Calculated properties

| Crystal | Symmetry | System | Method | Remark | Result | measured |
|---|---|---|---|---|---|---|
| LiGe2As3 | Imm2 | - | PET-OMat-S (machine-learned potential) | - | energy of formation -0.15 eV per atom | - |
| BaLuTe$_2$H | P4/mmm | keeping the BaLuTe$_2$F lattice | HSE06 | doubtful: the differences between the cells may be largely numerical noise or rounding | bulk modulus 37 GPa | - |
| TbCuAs$_2$ | P4/nmm | -0.75% equibiaxial strain in (001) | r2SCAN | - | net moment 1.52 μB per atom | - |
| manganese monoboride (MnB) | I4$_1$/amd | - | HISS | - | net moment 1.72 μB per atom | MnB (Pnma): saturation moment per atom = 0.96 μB (extrapolated to 0 K) |